DFT results

| crystal | system | theory | remark | specific resistance added to the clean boundary's [fΩ m²] | specific resistance [fΩ m²] | mean electron reflection probability [%] | Landauer conductance per area [×10¹⁵ S/m²] |
|---|---|---|---|---|---|---|---|
| Ti-decorated Σ9 (221)[1-10] symmetric tilt grain boundary in fcc Cu | occupying Cu lattice sites, 2.61 solutes per nm² | LAK + Landauer transport | the same calculation in r2SCAN missed its lab check on pure metals' clean boundaries; may not be converged | 0.331 | 0.585 | 40.0 | 0.6830 |